| Crystal | Symmetry | Method | Average nearest-neighbor distance at the 12-coordinate Rh site [Å] |
|---|---|---|---|
| Cu3 Pt2 Rh2 | #12 | r²SCAN | 2.667 |